First-principles data

[LDA] Na4H2ClBr (P2/m), at 6 GPa: calculated minimum vertical band gap = 3.759 eV
[PET-OMat-S (machine-learned potential)] Au4Mg3Sn (Im-3m, no. 229): compression modulus = 79 GPa
[PBEsol] Ge2MoSi2Ta (C2/m, no. 12): ρ(300 K) = 17 μΩ cm
[HSE06] CsCuSe (Cmcm, no. 63), uniaxial strain ∥ [100]: +1.2% (remark: without LO-TO splitting): highest phonon wavenumber at q = 0 (without LO–TO splitting) = 325 cm-1
[LDA] LiTiRhSi (F-43m): formation energy = -0.9 eV per atom
[HISS] BBeGa (F-43m, no. 216): polycrystalline longitudinal sound velocity = 8.323 km s⁻¹, S-wave velocity of the polycrystalline material = 5.298 km s⁻¹, Θ_D (elastic) = 801.2 K
[r2SCAN] AlLi2Zn3 (R-3m, no. 166): atomic volume = 16 Å³/atom
[PBEsol] TaPt8 (I4/mmm), +0.8% uniaxial strain along [100]: lowest q = 0 optical phonon frequency ν_opt (minus sign if imaginary) = 88.07 cm-1
[LDA] BiBr6InK2 (R3, no. 146): atomic volume = 36 Å³/atom
[vdW-DF2] ordered Zr0.5Hf0.5Ga3 (P4/mmm, no. 123): formation energy = -0.2 eV per atom
[LAK] AlB2N3 (Imm2, no. 44), under biaxial strain of -1% in the (010) plane: calculated electronic band gap = 4.1 eV
[PBEsol] Ti5TaIr2 (P-4m2): lowest q = 0 optical phonon frequency ν_opt (minus sign if imaginary) = 109.7 cm-1
[rVV10] ZrSn2S2Se4 (P3m1): lowest q = 0 optical phonon frequency ν_opt (minus sign if imaginary) = 19.81 cm-1
[r2SCAN] CuNiRhZr (Pmmm, no. 47), uniaxial strain ∥ [001]: +3%: atomic volume = 14 Å³/atom
[SevenNet-0+D3(BJ) (machine-learned potential)] In2WO6 (P-31m): VRH shear modulus G = 81.88 GPa, Young's modulus E in the Hill approximation = 215.2 GPa, elastic tensor component C11 = 307.7 GPa, elastic tensor component C12 = 158.8 GPa, elastic tensor component C13 = 146.9 GPa, elastic tensor component C33 = 236.1 GPa
[HSE06] BGaP2 (P3m1, no. 156), under biaxial strain of +3% in the (0001) plane: lattice strain perpendicular to the (0001) planes = -0.752 %
[r2SCAN] PtTi3 (Pm-3n, no. 223), under biaxial strain of -2% in the (111) plane: D(E) averaged from about 0.2 eV below to about 0.2 eV above E_F = 1.122 states/eV per atom, total energy per atom referenced to zero strain = 9.444 meV atom⁻¹, average in-plane stress (tensile positive) = -5.184 GPa
[PET-OMat-S (machine-learned potential)] Br3Ca3P (Pm-3m, no. 221), uniaxial strain ∥ [001]: -1%: total energy per atom referenced to zero strain = 0.775 meV atom⁻¹, uniaxial stress σ (positive in tension) = -0.858 GPa
[r2SCAN] ordered Sn0.1Ge0.3Si0.6 (I-4m2, no. 119), uniaxial strain ∥ [110]: -2%: lowest q = 0 optical phonon frequency ν_opt (minus sign if imaginary) = 69.00 cm-1
[r2SCAN] CInTiV (P63mc, no. 186): ρ(300 K) = 46 μΩ cm
[r2SCAN] AgCuZn2 (P63/mmc, no. 194): D(E) averaged from about 0.2 eV below to about 0.2 eV above E_F = 0.348 states/eV per atom
[PBEsol] BeCd4Se5 (R3m, no. 160): lowest q = 0 optical phonon frequency ν_opt (minus sign if imaginary) = 24.58 cm-1
[PBEsol] PdPt2Bi2 (R-3m), -2% biaxial strain in the (0001) plane: atomic volume = 21 Å³/atom
[PBEsol] Ba2BrGaO3 (P4/nmm, no. 129), in the unit cell of Ba2InO3Br: calculated electronic band gap = 1.5 eV
[HSE06] MgMoSe4 (C2/c, no. 15), +3% biaxial strain in (010), no Poisson relaxation: calculated electronic band gap = 0.5 eV
[PBEsol] NiRu (R-3m, no. 166) (remark: without LO-TO splitting): highest phonon wavenumber at q = 0 (without LO–TO splitting) = 249 cm-1
[r²SCAN+rVV10] AlNi6Ta (P4/mmm, no. 123): D(E) averaged from about 0.2 eV below to about 0.2 eV above E_F = 0.188 states/eV per atom
[r2SCAN] Gd3Ag2Al (P4/mmm): atomic volume = 24 Å³/atom
[r²SCAN+SOC] AgGaZr4 (I422, no. 97): D(E) averaged from about 0.2 eV below to about 0.2 eV above E_F = 1.028 states/eV per atom
[HSE06] S2Sn3Te (P-3m1, no. 164), in the unit cell of Pb3S2Te: calculated minimum vertical band gap = 0.236 eV
[PBEsol] Mg3MoP4 (Pmn21, no. 31), uniaxial strain ∥ [100]: -0.5%: calculated electronic band gap = 0.7 eV
[LDA] Bi2S3Sb2Te3 (R-3m, no. 166): lowest q = 0 optical phonon frequency ν_opt (minus sign if imaginary) = 22.55 cm-1